DFT results

We ran r²SCAN on a dilute Si solute in AlB2 [P6/mmm] (remark: it replaces Al) and found that its ΔH$_{soln}$ (at solute saturation) is 2.22 eV, its solute-induced volume change is 1.1 Å³ per solute atom and its maximum binding energy between the solute and a neighbouring vacancy is 0.23 eV.
We ran r²SCAN on a dilute La impurity in Sr$_2$CoScAsO$_3$ [P4/nmm, #129] (remark: it replaces Sr) and found that its ΔH$_{soln}$ (at solute saturation) is 0.35 eV and its solute-induced volume change is -1.5 Å³ per solute atom.